Ti2IrNiSi2 (Pmn21), -1.5% biaxial strain in the (100) plane by DFT-LDA => mean density of states in a window of roughly ±0.4 eV centred on E_F 0.654 states/eV per atom
W₂TiVO₈ (Immm, no. 71), +1.2% biaxial strain in the (001) plane by LDA+U (remark: not the ground state) => mean density of states in a window of roughly ±0.4 eV centred on E_F 0.264 states/eV per atom, spin polarization ratio near the Fermi energy 3.83 %, largest on-site spin moment 1.963 Bohr magnetons
HfNi6Ge3Si3 (P-6m2) by PW91 => mean density of states in a window of roughly ±0.4 eV centred on E_F 0.547 states/eV per atom
TaIrO4 (Pmmm) by SCAN (remark: doubtful: the average over energy may be far from the value at the Fermi level itself, and can even change the other way) => mean density of states in a window of roughly ±0.4 eV centred on E_F 0.344 states/eV per atom
Cu₈S₇Se (P3m1, no. 156) by DFT-LDA => mean density of states in a window of roughly ±0.4 eV centred on E_F 0.709 states/eV per atom
TiWMo₂S₈ (P3m1, no. 156) by GGA-PBE => mean density of states in a window of roughly ±0.4 eV centred on E_F 0.131 states/eV per atom
Fe₂PtPd (Pmm2, no. 25), no spin by GGA-PBE => mean density of states in a window of roughly ±0.4 eV centred on E_F 1.897 states/eV per atom
Si₃C₂Ge (P3m1, no. 156), at 3 GPa by GFN1-xTB (tight binding) => mean density of states in a window of roughly ±0.4 eV centred on E_F 0.279 states/eV per atom
YMo6S8 (R-3) by vdW-DF2 (remark: doubtful) => mean density of states in a window of roughly ±0.4 eV centred on E_F 0.299 states/eV per atom
RuIrO₄ (P-42₁m, no. 113), +3% biaxial strain in the (110) plane, other dimensions held by r2SCAN+rVV10 => mean density of states in a window of roughly ±0.4 eV centred on E_F 0.496 states/eV per atom
Hf₃Ta₂S₆Se₄ (P3m1, no. 156), -1.2% biaxial strain in the (0001) plane by DFT-LDA => mean density of states in a window of roughly ±0.4 eV centred on E_F 0.277 states/eV per atom
MnFePtNi₅ (Immm, no. 71) by GGA-PBEsol => mean density of states in a window of roughly ±0.4 eV centred on E_F 0.851 states/eV per atom, spin polarization ratio near the Fermi energy -18.18 %, largest on-site spin moment 3.285 Bohr magnetons
CoNiO₂ (P2/m, no. 10), -3% biaxial strain in the (010) plane by GGA-PBEsol (remark: doubtful: the run may have ended in a false, metastable or unconverged electronic or spin state) => mean density of states in a window of roughly ±0.4 eV centred on E_F 1.044 states/eV per atom
Al₃B₅N₈ (P3m1, no. 156), at 2 GPa by PBE+D3(BJ) => mean density of states in a window of roughly ±0.4 eV centred on E_F 0.188 states/eV per atom
MnFeNi₂ (Pmmm, no. 47), -1% biaxial strain in the (001) plane by AM05 => mean density of states in a window of roughly ±0.4 eV centred on E_F 0.977 states/eV per atom, largest on-site spin moment 2.801 Bohr magnetons
In₃Na₅O₄ (I4/mmm, no. 139) by GGA-PBE => mean density of states in a window of roughly ±0.4 eV centred on E_F 0.360 states/eV per atom
YHfCo11 (Imm2), +2.25% shear strain between [001] and [010] by GGA-PBEsol => mean density of states in a window of roughly ±0.4 eV centred on E_F 1.224 states/eV per atom, spin polarization ratio near the Fermi energy -55.13 %, largest on-site spin moment 1.621 Bohr magnetons, strain-induced change in total energy 1.024 meV atom⁻¹, τ_shear 1.182 GPa
Si₇C₃Ge₄ (Imm2, no. 44) by GFN1-xTB (tight binding) => mean density of states in a window of roughly ±0.4 eV centred on E_F 0.066 states/eV per atom
Nb₄S₃Se₅ (P3m1, no. 156), -3% biaxial strain in the (0001) plane by PBE+D3(BJ) (remark: doubtful: the average over energy may be far from the value at the Fermi level itself, and can even change the other way) => mean density of states in a window of roughly ±0.4 eV centred on E_F 0.680 states/eV per atom
WCrO₄ (Cmmm, no. 65), +1.5% uniaxial strain along [001] by RPBE => mean density of states in a window of roughly ±0.4 eV centred on E_F 0.197 states/eV per atom, largest on-site spin moment 2.673 Bohr magnetons
InBi (P4/nmm, no. 129) by r2SCAN+rVV10 => mean density of states in a window of roughly ±0.4 eV centred on E_F 0.255 states/eV per atom
PVSe₂Te₂ (P2/m, no. 10) by PBE+D3(BJ) => mean density of states in a window of roughly ±0.4 eV centred on E_F 0.418 states/eV per atom, largest on-site spin moment 1.102 Bohr magnetons
HgSn2ZnO4 (P4/nmm) by optB86b-vdW => mean density of states in a window of roughly ±0.4 eV centred on E_F 0.211 states/eV per atom
Zr4C3Si (P63/mmc) by GGA-PBEsol (remark: doubtful) => mean density of states in a window of roughly ±0.4 eV centred on E_F 0.214 states/eV per atom
Ta3TiSi8 (C222) by GGA-PBEsol => mean density of states in a window of roughly ±0.4 eV centred on E_F 0.314 states/eV per atom
HfWO4 (Pc), +3% uniaxial strain along [001], other dimensions held by r²SCAN => mean density of states in a window of roughly ±0.4 eV centred on E_F 0.346 states/eV per atom
InB₅P₆ (Amm2, no. 38) by DFT-LDA => mean density of states in a window of roughly ±0.4 eV centred on E_F 0.096 states/eV per atom
SnMoSe4 (P-3m1) by r2SCAN+rVV10 => mean density of states in a window of roughly ±0.4 eV centred on E_F 0.235 states/eV per atom
PbSiCSn (P3m1, no. 156) by DFT-LDA => mean density of states in a window of roughly ±0.4 eV centred on E_F 0.334 states/eV per atom
PbRu₃O₈ (C2/m, no. 12) by r²SCAN => mean density of states in a window of roughly ±0.4 eV centred on E_F 0.553 states/eV per atom
Co₃PtNi₈ (C2/m, no. 12) by r²SCAN => mean density of states in a window of roughly ±0.4 eV centred on E_F 0.988 states/eV per atom, spin polarization ratio near the Fermi energy -70.45 %, largest on-site spin moment 1.978 Bohr magnetons
Pd₂Si (Pnnm, no. 58), at 10 GPa by r²SCAN => mean density of states in a window of roughly ±0.4 eV centred on E_F 0.400 states/eV per atom